Task: estimate the r2SCAN+rVV10 result for the reaction Ge-H* + SiCl4 → Ge-SiCl3* + HCl on Ge(100)-(2×1), with one H on each dimer atom (1.28 nm² cell) (remark: this method missed its lab check on barriers).
Answer: E_TS − E_IS, with the adsorbed state as initial state (IS) 1.80 eV and transition-state energy relative to the separated reactants 1.47 eV

Q: What does optB88-vdW//r2SCAN+rVV10 give for the reaction Hf(NMe2)4 → C8H23HfN4* + H* (by C-H scission; Hf(NMe2)4 = tetrakis(dimethylamido)hafnium) at a full inhibitor layer of pentanenitrile (bound by BuCN → C5H8N* + ½ H2; 2.7 per nm²), less one molecule per cell, on bare W(110) surface (1.48 nm² supercell) (remark: not checked against measurements; an unconfirmed saddle; its electronic state is in doubt)?
A: The E_TS − E_IS, with the adsorbed state as initial state (IS) is 0.66 eV.

Task: estimate the r2SCAN+rVV10 result for the reaction Ru(CO)3(dmbd·H)* + H2 → RuH(CO)3(dmbd·H)* + H* (with that H on an atom that held the fragment) on amorphous WO3 with 4.1 OH per nm² (a model of tungsten's native oxide), carrying the product of O-H* + Ru(dmbd)(CO)3 → O-Ru(CO)3(dmbd·H)* (1.46 nm² supercell) (remark: not checked against measurements; an unconfirmed saddle; one patch of a glass that a learned potential made).
Answer: E_TS − E_IS, with the adsorbed state as initial state (IS) 1.18 eV and transition-state energy relative to the separated reactants 1.08 eV

Task: estimate the optB88-vdW//r2SCAN+rVV10 result for the reaction Hf(NMe2)4 → HfC8H24N4(H)* (in which its N bonds to the surface's H, with what it took from the surface in brackets; Hf(NMe2)4 = tetrakis(dimethylamido)hafnium) on (0001) surface of ruthenium with all fcc hollow sites occupied by hydrogen atoms (1.01 nm² supercell) (remark: r2SCAN+rVV10 missed its lab check on barriers).
Answer: E_TS − E_IS, with the adsorbed state as initial state (IS) 0.58 eV and transition-state energy relative to the separated reactants -0.61 eV